DFT results

Mn2SnO4 (Cmmm) by r²SCAN+U → magnetic moment 0.00 μB per atom; vs observed: Mn2SnO4 (spinel, Fd-3m): saturation moment per atom 0.05 μB (0 K)
K2Ba2S3 (I2_13) by r2SCAN → calculated least direct gap 3.30 eV
BaNi2V2O8 (R-3) by r²SCAN+U → density 4.88 g/cm³
Mg10Ni5O16 (I4/mmm) by r²SCAN+U → calculated band gap 0.00 eV
Cr2Si4O11 (R3) by r²SCAN+U → magnetic moment 0.00 μB per atom
Bi2O2(SeO3) (Aem2) by r2SCAN → magnetic moment 0.00 μB per atom
Li2SrTiO4 (I-42m) by r2SCAN → formation energy -2.92 eV per atom
CdIr3Sb3S5 (R3) by HSE06 → calculated band gap 0.00 eV
LiBi2GaO4F2 (P2/c) by HSE06 → magnetic moment 0.00 μB per atom
rock-salt CdO by r2SCAN → calculated band gap 0.07 eV; vs observed: optical gap 2.1 eV (mostly optical gaps, may exceed electronic gap)
Ti3WC4 (Pm-3m) by r2SCAN → bulk modulus 302 GPa
BaNd2NiO5 (Immm) by r²SCAN+U → density 7.00 g/cm³, energy above competing phases -9 meV/atom
CsInSn2Te6 (P1) by r2SCAN → density 5.03 g/cm³, energy above competing phases -15 meV/atom, cohesive energy 2.82 eV/atom
AlCrO3 (R-3) by PBE → largest atomic moment 2.30 μB, magnetisation 0.00 T, lead of parallel spins over the best other order -143 meV per magnetic atom
Li3CrCl6 (C2/m) by r²SCAN+U → formation energy -1.77 eV per atom
(NH4)2(Br3)Br (P-42m) by DD-RSH-CAM with spin-orbit coupling → calculated excess of the least direct gap over the band gap by DD-RSH-CAM 0.00 eV